TiFeBe<sub>4</sub> in P-6m2, #187 was studied in DFT-r2SCAN, where its crystallographic density D<sub>x</sub> equals 3.76 g/cm3, its E<sub>coh</sub> per atom equals 4.24 eV/atom and its DOS at E<sub>F</sub> equals 0.12 per eV per atom.
Experiment gives WO3 (P21/c) a density of 7.13 g/cm³. Within r2SCAN+D4, WO<sub>3</sub> in R3c, #161 is found to have a crystallographic density D<sub>x</sub> of 7.31 g/cm3 and an energy relative to competing phases of 11 meV atom⁻¹.
Within DFT-r2SCAN, NaTlF<sub>4</sub> in P3, #143 is found to have a crystallographic density D<sub>x</sub> of 7.04 g/cm3, an energy relative to competing phases of 8 meV atom⁻¹ and an E<sub>coh</sub> per atom of 3.48 eV/atom.
Within r2SCAN+rVV10, Na2Pb2Se3 in C2/c is found to have a crystallographic density D<sub>x</sub> of 5.57 g/cm3, an energy relative to competing phases of 62 meV atom⁻¹ and an E<sub>coh</sub> per atom of 3.23 eV/atom.
Cs2NaAcI6 in P21/c was studied in r2SCAN+rVV10, where its crystallographic density D<sub>x</sub> equals 4.64 g/cm3, its energy relative to competing phases equals 32 meV atom⁻¹ and its E<sub>coh</sub> per atom equals 3.27 eV/atom.
Within DFT-r2SCAN, SrCaFeOsO<sub>6</sub> in P2<sub>1</sub>, #4 is found to have a crystallographic density D<sub>x</sub> of 6.62 g/cm3, an energy relative to competing phases of 10 meV atom⁻¹ and an E<sub>coh</sub> per atom of 5.60 eV/atom.
Within DFT-r2SCAN, Li<sub>11</sub>Sm<sub>2</sub>Rh<sub>3</sub> in P4/mmm, #123 is found to have a crystallographic density D<sub>x</sub> of 3.65 g/cm3, an energy relative to competing phases of 36 meV atom⁻¹ and a DOS at E<sub>F</sub> of 0.42 per eV per atom.
Within DFT-r2SCAN, EuCO<sub>2</sub>Cl in C2/m, #12 is found to have a crystallographic density D<sub>x</sub> of 4.95 g/cm3, an energy relative to competing phases of 42 meV atom⁻¹ and an E<sub>coh</sub> per atom of 5.57 eV/atom.